Simulation summary

AMSET without the carriers' screening of phonons (r2SCAN's bands fitted to HSE06's, with spin-orbit coupling) run on BiSb3Te6 (R3m), temperature: 600, bands: hse06, carriers: electrons, doping: 19 finished: Seebeck coefficient with 10¹⁹ electrons per cm³ at 600 K by AMSET = -33 μV/K, peak power factor with electrons at 600 K by AMSET = 20.8 μW/(cm K²), peak power factor with electrons at 600 K by AMSET along the best axis = 29.5 μW/(cm K²), ratio of the best axis's peak power factor with electrons at 600 K by AMSET to the worst axis's at that doping = 8.7, peak figure of merit with electrons at 600 K for an assumed lattice = 0.42
AMSET without the carriers' screening of phonons (r2SCAN's bands fitted to HSE06's, with spin-orbit coupling) run on chalcopyrite CuGaTe2 (I-42d) finished: Seebeck coefficient with 10¹⁹ electrons per cm³ at 600 K by AMSET = -287 μV/K, rate at which polar phonons scatter electrons in the pure crystal at 600 K = 24.1 per ps, share of polar phonons in the pure crystal's scattering of electrons at 600 K = 73 %
AMSET without the carriers' screening of phonons (r2SCAN's bands fitted to HSE06's, with spin-orbit coupling) run on CuZn2AlTe4 (I-42m) finished: Seebeck coefficient with 10¹⁹ electrons per cm³ at 600 K by AMSET = -222 μV/K, rate at which polar phonons scatter electrons in the pure crystal at 600 K = 37.2 per ps
AMSET without the carriers' screening of phonons (r2SCAN's bands fitted to HSE06's, without spin-orbit coupling) run on SrBi₂Te₄ (R3̄m), temperature: 600, bands: hse06, carriers: electrons, doping: 19 finished: Seebeck coefficient with 10¹⁹ electrons per cm³ at 600 K by AMSET = -218 μV/K, peak power factor with electrons at 600 K by AMSET = 4.4 μW/(cm K²), peak power factor with electrons at 600 K by AMSET along the best axis = 5.8 μW/(cm K²), ratio of the best axis's peak power factor with electrons at 600 K by AMSET to the worst axis's at that doping = 3.3, peak figure of merit with electrons at 600 K for an assumed lattice = 0.22